compound & symmetry & system & expt. & functional & remark & result \\
\hline
GeTi3O8 & R3m & +2.4% biaxial strain in the (0001) plane & - & GFN1-xTB (tight binding) & doubtful & harmonic average of the effective mass of holes over crystal directions 2.462 mₑ \\
ordered In0.25Al0.75N & Cm & +1% uniaxial strain along [001] & - & mBJ & doubtful & harmonic average of the effective mass of holes over crystal directions 1.242 mₑ \\
PbGeSi2O8 & P3m1 & - & - & revTPSS & - & harmonic average of the effective mass of holes over crystal directions 2.729 mₑ \\
Sc3GaO6 & R3 & at 20 GPa & - & r²SCAN+D3(BJ)-ATM & - & harmonic average of the effective mass of holes over crystal directions 1.077 mₑ \\
α-GaPO4 & - & - & - & LDA & doubtful & harmonic average of the effective mass of holes over crystal directions 3.422 mₑ \\
SrCaSn2O6 & I-42m & - & - & optB88-vdW & doubtful & harmonic average of the effective mass of holes over crystal directions 1.507 mₑ \\
ordered AlP0.5As0.5 & P3m1 & - & - & r2SCAN & - & harmonic average of the effective mass of holes over crystal directions 0.384 mₑ \\
ordered W0.5Mo0.5S2 & - & sheet & - & PBE & doubtful & harmonic average of the effective mass of holes over crystal directions 2.414 mₑ \\
InGa2N3 & P63mc & - & - & PBE+D3 & - & harmonic average of the effective mass of holes over crystal directions 0.248 mₑ \\
BaSnS3 & P63/mmc & - & - & r2SCAN & - & harmonic average of the effective mass of holes over crystal directions 0.641 mₑ \\
fluorite ZrO2 & - & - & - & PBE+U & - & harmonic average of the effective mass of holes over crystal directions 0.708 mₑ \\
TaNb2VO10 & Pm & at 12 GPa & - & PBEsol & - & harmonic average of the effective mass of holes over crystal directions 2.322 mₑ \\
ScGa2AlO6 & R3 & -2.25% biaxial strain in the (0001) plane, other dimensions held & - & PBE & - & harmonic average of the effective mass of holes over crystal directions 1.984 mₑ \\
GeSi3O8 & C2/m & -1% biaxial strain in the (100) plane & - & PBE & - & harmonic average of the effective mass of holes over crystal directions 1.298 mₑ \\
ScCu3Se3 & R-3 & +3% biaxial strain in the (0001) plane, other dimensions held & - & vdW-DF-cx & - & harmonic average of the effective mass of holes over crystal directions 0.328 mₑ; strain energy per atom 14.40 meV per atom; mean in-plane stress σ∥ (positive = tensile) 3.848 GPa \\
Pb2BiTaO6 & Amm2 & - & - & LDA & - & harmonic average of the effective mass of holes over crystal directions 0.581 mₑ \\
ordered Ga0.8Al0.2P & Imm2 & -0.5% biaxial strain in the (010) plane & - & PBE & - & harmonic average of the effective mass of holes over crystal directions 0.233 mₑ; strain energy per atom 0.615 meV per atom; mean in-plane stress σ∥ (positive = tensile) -0.868 GPa \\
ordered Sn0.5Si0.5O2 & F-43m & - & - & SCAN & doubtful & harmonic average of the effective mass of holes over crystal directions 2.529 mₑ \\
Mg3SSe2 & Imm2 & - & - & PBE+D3(BJ) & doubtful & harmonic average of the effective mass of holes over crystal directions 1.050 mₑ \\
Li2TiWO6 & P4/m & - & - & AM05 & doubtful & harmonic average of the effective mass of holes over crystal directions 1.779 mₑ \\
Mg5Zn2O7 & C2/m & +3% uniaxial strain along [010] & - & PBEsol & - & harmonic average of the effective mass of holes over crystal directions 2.172 mₑ; strain energy per atom 5.080 meV per atom; uniaxial stress (tension positive) 5.476 GPa \\
Ba3SrTa2O9 & P-3m1 & -1.6% biaxial strain in the (11-20) plane & - & PBEsol & doubtful & harmonic average of the effective mass of holes over crystal directions 1.631 mₑ \\
wurtzite ZnSe & P63mc & -1.5% biaxial strain in the (0001) plane & unstrained ZnSe (zincblende, F-43m): hole mass 0.6 m_e (300 K) & MS2 & - & harmonic average of the effective mass of holes over crystal directions 0.315 mₑ; strain energy per atom 4.576 meV per atom; mean in-plane stress σ∥ (positive = tensile) -2.070 GPa \\
beta-Si3N4 & - & -2% biaxial strain in the (10-10) plane & - & GFN1-xTB (tight binding) & - & harmonic average of the effective mass of holes over crystal directions 1.726 mₑ; strain energy per atom 10.06 meV per atom; mean in-plane stress σ∥ (positive = tensile) -7.236 GPa \\